Simulation summary

rMS-RPBEl run on Au2In2Bi in P-3m1, at the lattice parameters of Au2In2Sb (remark: doubtful: the k-mesh, or the interpolation on it, may be too coarse) finished: near-Fermi-level density of states (DOS, window half-width ≈ 0.2 eV) = 0.382 states/eV per atom
MS-B86bl run on BaAlBr6 in Fm-3m, under 6 GPa finished: near-Fermi-level density of states (DOS, window half-width ≈ 0.2 eV) = 1.038 states/eV per atom